InGaZnO$_{4}$ (amorphous, low density, 5.24 g/cm³), Ga atom (bonded to 4 O; 3.36 Å from the defect) at interstitial H (charge -1; as H on metal; nearest metals Zn at 1.6 Å, Zn at 1.8 Å, Zn at 3.3 Å, Ga at 3.4 Å and Ga at 3.7 Å) by HSE06 on r2SCAN geometries (remark: such values missed their lab check; a learned potential made the glass; usually not the lowest form at this charge) → quadrupole coupling C_Q of ⁷¹Ga 9.5 MHz